BaPd2Al3 (space group Cmcm) was studied in DFT-r2SCAN, where its lattice parameter along the a axis equals 10.93 angstrom, its b-axis lattice constant equals 8.051 angstrom and its length of lattice vector c equals 5.511 angstrom.

Within DFT-PBEsol, MnFe2Co2 (space group C2/m, No. 12) (remark: doubtful) is found to have an average DOS within approximately ±0.4 eV of the Fermi level of 1.373 states/eV per atom, a spin polarization near E_F of -18.95 % and a largest on-site spin moment of 1.530 Bohr magnetons.

P substituting for Sb in V6GeSb (space group Pm-3) (1 in 4) was studied in MS-B86bl, where its substitution energy E_sub equals -1.58 eV.

Within HISS, the Y4SnC2Bi(11-20) surface (space group P-6m2, No. 187) (7.2 Å thick film) is found to have a calculated band gap E_g of 0.00 eV.

Within DFT-PBEsol, the Fe4Ni5(0 1 0) surface (space group Immm, No. 71) (8.8 Å thick film) (remark: doubtful: a label or description may not fit the structure that was computed) is found to have a slab thickness d between the centres of the outermost atoms of 7.608 angstrom.

Within optB88-vdW, a neutral vacancy on the H sublattice (VH) in CaH2O2 (space group P-3m1, No. 164) (supercell size: 45 atoms) is found to have a cell spin magnetic moment of 0.999 Bohr magnetons and a largest on-site spin moment of 0.660 Bohr magnetons.

Zr6RhAl2 (space group P-62m, No. 189) was studied in mBEEF, where its average DOS within approximately ±0.4 eV of the Fermi level equals 0.989 states/eV per atom.

Within PBE0, a neutral vacancy on the Se sublattice (VSe) (next to 2 Cr, 1 Ga and 1 Zn) in Zn2Cr3GaSe8 (space group R-3m, No. 166) (supercell size: 28 atoms) (remark: not the ground state; doubtful: the moment doesn't fit the electron count, so bands are partly filled on this k-mesh) is found to have a calculated maximum gap around the Fermi energy of 0.215 eV, a calculated gap between the highest occupied and lowest unoccupied levels of 0.000 eV, a cell spin magnetic moment of 19.75 Bohr magnetons and a largest on-site spin moment of 3.574 Bohr magnetons.

Within DFT-r2SCAN, Sc8RuPtPd4Zn2 (space group C2/m, No. 12) is found to have a mean interatomic distance between ruthenium and its 8 nearest neighbouring atoms of 2.797 angstrom and a mean interatomic distance between platinum and its 8 nearest neighbouring atoms of 2.835 angstrom.

Ru substituting for Al in delafossite AgAlO2 (space group R-3m) (1 in 7) was studied in PBEsol+DMFT, where its largest long-lived d-shell local moment in the paramagnetic state equals 0.933 Bohr magnetons and its largest instantaneous d-shell moment m_inst equals 1.364 Bohr magnetons.

ordered Mg2Sn0.5Ge0.5O4 (space group F-43m, No. 216) was studied in DFT-PBEsol, where its ΔH_f equals -2.39 eV atom⁻¹.

Within DFT-r2SCAN, a neutral vacancy on the Mo sublattice (VMo) in ordered Ta1.5Nb0.5Mo (space group P4/mmm, No. 123) (24-atom supercell, elemental reference states) is found to have an energy of formation of 3.36 eV.

Within DFT (LDA), a neutral H interstitial (H_i) in CaFeTeO6 (space group P312, No. 149) (supercell size: 27 atoms) (remark: doubtful: the moment doesn't fit the electron count, so bands are partly filled on this k-mesh) is found to have a cell spin magnetic moment of 5.515 Bohr magnetons and a largest on-site spin moment of 1.599 Bohr magnetons.

Within DFT-PBEsol, a sheet of GeTe is found to have a conduction band minimum below the vacuum level of 3.87 eV.

Sc3CuCd3Si2 (space group P-62m, No. 189) was studied in WC (remark: doubtful: it includes the strain energy of another functional's geometry), where its ΔH_f equals -0.49 eV atom⁻¹.

the Zr2NbAu(1 1 0) surface (space group P4/mmm, No. 123) (7.3 Å thick film) was studied in DFT-r2SCAN, where its mean distance to the closest neighbouring atom equals 2.883 angstrom, its slab thickness d between the centres of the outermost atoms equals 4.821 angstrom and its shortest interatomic distance equals 2.824 angstrom.

V4FeGe3 (space group I4/mcm) was studied in MACE-MPA-0 (machine-learned potential), where its bulk modulus B_0 equals 183 GPa.

Within DFT-PBEsol, MnRuBiP3 (space group Pm, No. 6) is found to have a volume per atom of 15.8 Å³/atom.

C40 TiSi2 (space group P6_222, No. 180) was studied in PBEsol+DMFT, where its largest long-lived d-shell local moment in the paramagnetic state equals 0.085 Bohr magnetons, its largest instantaneous d-shell moment m_inst equals 1.635 Bohr magnetons and its quasiparticle mass enhancement 1/Z equals 1.093.

Within r2SCAN+D4+SOC, substitutional P on the Te site (PTe) in In3SbTe2 (space group P-3m1, No. 164) (1 out of 8) is found to have an average DOS within approximately ±0.4 eV of the Fermi level of 0.297 states/eV per atom.

Within DFT-HSE06, BaCuSn (space group P4/nmm) is found to have an average DOS within approximately ±0.4 eV of the Fermi level of 0.459 states/eV per atom.

MnAgIn2Se4 (space group I-42m) was studied in MACE-MPA-0 (machine-learned potential), where its G_VRH equals 6.58 GPa, its Young's modulus (Voigt–Reuss–Hill average) equals 18.58 GPa, its elastic constant C11 equals 41.80 GPa, its elastic constant C12 equals 32.45 GPa, its elastic constant C13 equals 32.03 GPa and its elastic constant C33 equals 41.93 GPa.

CoPTe (space group P2_1/c, No. 14) was studied in PBEsol+DMFT, where its calculated band gap E_g equals 0.00 eV.

Sc2Si2O7 (space group P2_1/c, No. 14) was studied in DFT-PBEsol, where its hole effective mass m_h* harmonically averaged over directions equals 1.909 m_e.